We ran r²SCAN+rVV10 on a surface O atom (bonded to Si, and to B of the adsorbate; 2.3 Å below the adsorbate-free surface's top heavy atom) beside reacted BF3 (split into BF2 (on O) and F (on Si)) on OH-terminated amorphous SiO₂ (4.1 OH nm⁻²) (coverage 0.69 per nm²) (remark: one small patch, and a learned potential made the glass; the surface is metastable, as it has a lower form; other products may be lower) and found that its d(O–Si) is 1.63 Å and its interatomic distance of the O-B bond (substrate to adsorbate) is 1.35 Å.